First-principles data

Q: What does BEEF-vdW on rev-vdW-DF2 geometries give for an ordered monolayer of the carboxylic acid C5H10O2 (R-COOH → RCOO* + ½ H2, R = butyl) on clean cobalt (0001) surface (molecular coverage 5.44 nm⁻², 2 per periodic cell) (remark: not checked against measurements; uncertain by about 0.2 μB)?
A: The change in the ferromagnetic slab's spin magnetic moment on monolayer formation is 0.0 μB per molecule.